Calculated properties

rev-vdW-DF2 predicts that Al-terminated γ-TiAl(110) with subsurface interstitial F (indices of the four-atom cell, the most weakly bound atom of an adsorbed layer of 10.2 F atoms/nm² (7 per cell), with the others left on the surface, most stable site 2.15 to 5 Å deep) has a signed vertical distance of F above the clean slab's top atoms of -2.70 Å, a minimum F–Al interatomic distance of 1.86 Å, a minimum F–Ti interatomic distance of 2.15 Å, a nearest-neighbor F–F distance between this atom and the rest of the layer of 4.67 Å and a Bader effective charge of F of -0.99 e.
rev-vdW-DF2 predicts that the transition state for F diffusion into Sc-terminated ScSi(010) (axes c < a < b, the most weakly bound atom of an adsorbed layer of 5.2 F atoms/nm² (3 per cell), with the others left on the surface, between its most stable site up to 2.15 Å deep and that 2.15 to 4.3 Å deep) has a signed vertical distance of F above the clean slab's top atoms of -0.70 Å, a minimum F–Sc interatomic distance of 1.93 Å, a nearest-neighbor F–F distance between this atom and the rest of the layer of 3.82 Å and a Bader effective charge of F of -0.85 e.